Simulation summary

When the reaction H2O → OH* + H* (dissociative adsorption) on bare (0001) face of low quartz (SiO₂) terminated by siloxane groups (A_cell = 1.44 nm²) is calculated with HSE06-D3(BJ)//r2SCAN+rVV10 (remark: one edge is a state of the slab's back), the theoretical pre-reaction bandgap of the thin slab with surface states included is 7.71 eV, the highest occupied level of the slab relative to the vacuum level before the reaction is -9.71 eV and the vacuum-referenced LUMO level of the slab prior to the reaction is -2.00 eV. When the etch step (*Ge)(*GeH)(*Si)Si(OH) + HBr(g) → (*GeH)(*Si)SiBr(OH) + *GeH (HBr breaking the Si-Ge back bond) on OH/H-terminated Si₀.₅Ge₀.₅(100) (OH on Si and H on Ge in each dimer, alternating sides of the row) (Si site with initial bond lengths Si–O 1.66 Å, Si–Si 2.36 Å, Si–Ge 2.39 and 2.47 Å, cleavage of the 2.39 Å bond, 1.22 nm² surface cell) is calculated with HSE06-D3(BJ)//r2SCAN+rVV10 (remark: its k-points omit Γ, so the gap may be too wide; one random arrangement of the alloy), the theoretical pre-reaction bandgap of the thin slab with surface states is 1.89 eV, the highest occupied level of the slab relative to the vacuum level before reaction is -5.00 eV and the E_LUMO − E_vac of the slab before reaction is -3.11 eV. When the etch step (*Si)2(*SiF)SiF + ClF(g) → (*Si)(*SiF)SiF2 + *SiCl (ClF breaking the Si-Si back bond) on Si(100)-(2×1):F with one F per dimer atom (A_cell = 1.18 nm²) is calculated with HSE06-D3(BJ)//r2SCAN+rVV10 (remark: its k-points omit Γ, so the gap may be too wide), the theoretical pre-reaction bandgap of the thin slab with surface states is 1.88 eV, the highest occupied level of the slab relative to the vacuum level before reaction is -7.12 eV, the E_LUMO − E_vac of the slab before reaction is -5.24 eV, the theoretical HOMO–LUMO gap of the thin slab at the transition state, including surface states is 1.01 eV and the theoretical gap between the highest occupied and lowest unoccupied levels of the thin slab with adsorbed products, including surface states is 2.03 eV. When the etch step COF2(g) → COF (on 1 N and 1 Si) + F (on 1 Si) (COF2 breaking its C-F bond) on clean (0001) face of beta-Si₃N₄ (A_cell = 1.50 nm²) is calculated with HSE06-D3(BJ)//r2SCAN+rVV10 (remark: the surface is metastable, as it has a lower form), the theoretical pre-reaction bandgap of the thin slab with surface states is 3.77 eV, the highest occupied level of the slab relative to the vacuum level before reaction is -6.76 eV, the E_LUMO − E_vac of the slab before reaction is -2.99 eV and the theoretical gap between the highest occupied and lowest unoccupied levels of the thin slab with adsorbed products, including surface states is 3.66 eV. We ran HSE06-D3(BJ)//r2SCAN+rVV10 on the etch step *Al + *OH + HCl(g) → *Al-Cl + H2O(g) (HCl turning OH into H2O) on AlN(10-10) with coadsorbed OH (one on each surface Al) and H (one on each surface N) (A_cell = 0.93 nm²) (remark: the surface is metastable, as it has a lower form) and found that its theoretical pre-reaction bandgap of the thin slab with surface states is 5.85 eV, its highest occupied level of the slab relative to the vacuum level before reaction is -7.55 eV, its E_LUMO − E_vac of the slab before reaction is -1.69 eV, its theoretical thin-slab band gap including surface states after the reaction step and removal of any gaseous product is 5.89 eV, its E_HOMO of the reacted slab (E_vac = 0, any gas product removed) is -7.88 eV and its bottom of the slab's unoccupied states relative to vacuum at the end of the step, with any evolved gas removed is -1.99 eV. We ran HSE06-D3(BJ)//r2SCAN+rVV10 on the etch step (*Ge)(*GeH)2GeH + H2(g) → (*Ge)(*GeH)GeH2 + *GeH2 (H2 breaking the Ge-Ge chain bond) on hydrogen-terminated germanium (110) with one Ge-H bond per top-layer atom (A_cell = 1.36 nm²) (remark: its k-points omit Γ, so the gap may be too wide) and found that its theoretical pre-reaction bandgap of the thin slab with surface states is 2.47 eV, its highest occupied level of the slab relative to the vacuum level before reaction is -5.13 eV, its E_LUMO − E_vac of the slab before reaction is -2.66 eV, its theoretical HOMO–LUMO gap of the thin slab at the transition state, including surface states is 1.80 eV and its theoretical gap between the highest occupied and lowest unoccupied levels of the thin slab with adsorbed products, including surface states is 2.44 eV.